DFT results

Within r2SCAN with HSE06's shift, amorphous Ge42S40Se18 (remark: a learned potential made the glass) is found to have a refractive index at 1550 nm of 2.698. amorphous Si28Ge15Sb9Se48 was studied in r2SCAN with HSE06's shift (remark: a learned potential made the glass), where its refractive index at 1550 nm equals 2.862. Within r2SCAN with HSE06's shift, a-Te0.65Ge0.22Se0.13 (remark: a learned potential made the glass) is found to have a refractive index at 1550 nm of 4.114. amorphous Ge19S64Te17 was studied in r2SCAN with HSE06's shift (remark: a learned potential made the glass), where its refractive index at 1550 nm equals 2.450. Within r2SCAN with HSE06's shift, a-Se0.46As0.41S0.13 (remark: a learned potential made the glass) is found to have a refractive index at 1550 nm of 2.771. Within r2SCAN with HSE06's shift, amorphous As21Ge20P15Te44 (remark: a learned potential made the glass) is found to have a refractive index at 1550 nm of 4.423. Within r2SCAN with HSE06's shift, a-Se0.38Si0.33Ge0.29 (remark: a learned potential made the glass) is found to have a refractive index at 1550 nm of 3.287. Within r2SCAN with HSE06's shift, a-Se0.73Ge0.16As0.11 (remark: a learned potential made the glass) is found to have a refractive index at 1550 nm of 2.596. a-Se0.31Ge0.3As0.24Te0.15 was studied in r2SCAN with HSE06's shift (remark: a learned potential made the glass), where its refractive index at 1550 nm equals 3.648. a-Se0.73S0.21Si0.06 was studied in r2SCAN with HSE06's shift (remark: a learned potential made the glass), where its refractive index at 1550 nm equals 2.473. a-Se0.48As0.39Ag0.13 was studied in r2SCAN with HSE06's shift (remark: a learned potential made the glass), where its refractive index at 1550 nm equals 3.430. a-Te0.53Si0.37Ge0.1 was studied in r2SCAN with HSE06's shift (remark: a learned potential made the glass), where its refractive index at 1550 nm equals 3.231. a-Se0.48As0.39Ge0.13 was studied in r2SCAN with HSE06's shift (remark: a learned potential made the glass), where its refractive index at 1550 nm equals 2.903. amorphous As7Sn7Se86 was studied in r2SCAN with HSE06's shift (remark: a learned potential made the glass), where its refractive index at 1550 nm equals 2.742. Within r2SCAN with HSE06's shift, a-Se0.36Sb0.33Ge0.31 (remark: a learned potential made the glass) is found to have a refractive index at 1550 nm of 4.538. a-Se0.75Ge0.15Te0.1 was studied in r2SCAN with HSE06's shift (remark: a learned potential made the glass), where its refractive index at 1550 nm equals 2.725.